Simulation summary

formula; system; functional; remark; result
N vacancy near the interface of a SiO2 layer on the polar faces of Al0.25Ga0.75N; 3.2-Å depth in Al0.25Ga0.75N relative to interface 2, (000-1) (N-polar) Al0.25Ga0.75N face adjoining SiO2, bonded to 2 Al plus 2 Ga atoms; DFT-HSE06; "one site in one model; includes a wider rearrangement of the stack; this method missed its lab check"; "E_T,vert(+3→+2) − E_V(Al0.25Ga0.75N) 2.33 eV; Franck-Condon relaxation energy in charge state +2 after the vertical transition from +3 1.07 eV; E_T,vert(+2→+3) − E_V(Al0.25Ga0.75N) 0.22 eV; Franck-Condon relaxation energy in charge state +3 after the vertical transition from +2 1.04 eV; ΔQ (+3/+2) 3.4 amu^½ Å"
N vacancy near the interface of a Si3N4 layer on the polar faces of Al0.25Ga0.75N; within amorphous Si3N4, 1.5 Å from interface 1 (Al0.25Ga0.75N (0001), metal face, against Si3N4), site bound to 1 Ga + 2 Si; DFT-HSE06; "one site in one model; a metastable level; the defect moves or rebonds away from this site; not converged with the cell's size; this method missed its lab check"; "E_T,vert(+1→0) − E_V(Al0.25Ga0.75N) 3.96 eV; Franck-Condon relaxation energy in charge state 0 after the vertical transition from +1 1.21 eV; E_T,vert(0→+1) − E_V(Al0.25Ga0.75N) 1.64 eV; Franck-Condon relaxation energy in charge state +1 after the vertical transition from 0 1.11 eV; ΔQ (+1/0) 4.4 amu^½ Å"